Calculated properties

PtTiGeSi (No. 99); r2SCAN; volume: 15.3 Å³ per atom
Hg4Se3S (P-43m); SevenNet-0 (machine-learned potential); volume: 29.9 Å³ per atom
Co4Al3Si (P4/mmm), at 5 GPa; PBEsol; volume: 10.8 Å³ per atom
ZnPb4S3Se2 (No. 139); HSE06; volume: 27.0 Å³ per atom
Mg2PbHg2Te5 (No. 160); PBEsol; volume: 36.1 Å³ per atom
V2ReS6 (No. 8); HSE06+D3(BJ); volume: 15.5 Å³ per atom
TiMn2Cd (P4/mmm); WC (remark: doubtful); volume: 14.4 Å³ per atom
FeSi-type CoSi, -3% biaxial strain in the (110) plane; PBEsol; volume: 10.2 Å³ per atom
C2Cl4N3P (No. 63), at 1 GPa; rVV10; volume: 18.0 Å³ per atom
Sr2V3O8 (No. 12); PBEsol; volume: 12.7 Å³ per atom
MnAl2B2 (No. 127); PBEsol; volume: 9.6 Å³ per atom
Cu3GaTe4 (No. 121); HSE06; volume: 26.3 Å³ per atom
AuCuO2 (R-3m); PBEsol; volume: 14.0 Å³ per atom
Fe6Al2PN (C2/m); r2SCAN; volume: 11.9 Å³ per atom
WMoRuCo5 (No. 1); r2SCAN; volume: 11.7 Å³ per atom
Cs2Sn2STe2 (No. 12); MACE-MPA-0+D3(BJ) (machine-learned potential); volume: 39.4 Å³ per atom